{"compound": "PdNi4In", "space_group": "F-43m", "method": "LDA", "formation energy from the elements [eV/atom]": -0.1}
{"compound": "Sr2Ir2Si", "space_group": "C2/c, monoclinic", "method": "LDA", "remark": "doubtful: it includes the strain energy of another functional's geometry", "formation energy from the elements [eV/atom]": -0.6}
{"compound": "MgSnO2", "space_group": "Ama2, orthorhombic", "method": "r²SCAN", "formation energy from the elements [eV/atom]": -1.9}
{"compound": "TiPt2S5Se", "space_group": "P3m1, trigonal", "method": "rVV10", "formation energy from the elements [eV/atom]": -0.7}
{"compound": "Hf2TaSe6", "space_group": "R-3, rhombohedral", "system": "sheet, 1 layer", "method": "rVV10", "formation energy from the elements [eV/atom]": -1.0}
{"compound": "ordered ZrSe1.5Te0.5", "space_group": "C2/m, monoclinic", "method": "r²SCAN", "remark": "doubtful: it includes the strain energy of another functional's geometry", "formation energy from the elements [eV/atom]": -1.4}
{"compound": "HfVZrCrN4", "space_group": "Pmm2", "method": "TM", "formation energy from the elements [eV/atom]": -1.3}
{"compound": "Ti5Fe4Rh", "space_group": "P4/mmm", "method": "PBEsol", "formation energy from the elements [eV/atom]": -0.5}
{"compound": "Mg2PdBi", "space_group": "P4/mmm, tetragonal", "method": "PET-OMat-S (machine-learned potential)", "remark": "doubtful: it relaxed to a cell whose proportions differ from the given one's by over 8%", "formation energy from the elements [eV/atom]": -0.4}
{"compound": "Co2Ge", "space_group": "Pnma", "method": "SOGGA", "remark": "doubtful: it includes the strain energy of another functional's geometry", "formation energy from the elements [eV/atom]": -0.3}
{"compound": "ordered Ba1.5Sr0.5Au3", "space_group": "Amm2, orthorhombic", "method": "LDA", "remark": "doubtful: it includes the strain energy of another functional's geometry", "formation energy from the elements [eV/atom]": -0.5}
{"compound": "Ca2AlSi", "space_group": "Amm2, orthorhombic", "method": "SG4", "remark": "doubtful: it includes the strain energy of another functional's geometry", "formation energy from the elements [eV/atom]": -0.4}
{"compound": "ordered Ba0.75Ca0.25Te", "space_group": "P2/c, monoclinic", "method": "HSE06", "formation energy from the elements [eV/atom]": -2.0}
{"compound": "Ra2ZnBi2", "space_group": "Ibam, orthorhombic", "method": "HSE06", "remark": "doubtful: it includes the strain energy of another functional's geometry", "formation energy from the elements [eV/atom]": -0.8}
{"compound": "Mg3La", "space_group": "P63/mmc, hexagonal", "experiment": "Mg3La (Fm-3m): formation enthalpy = -53.6 kJ/mol", "method": "PET-OMat-S (machine-learned potential)", "formation energy from the elements [eV/atom]": -0.1}
{"compound": "WVS4", "space_group": "Pmma", "system": "sheet, 1 layer", "method": "r2SCAN+D3(BJ)", "formation energy from the elements [eV/atom]": -0.9}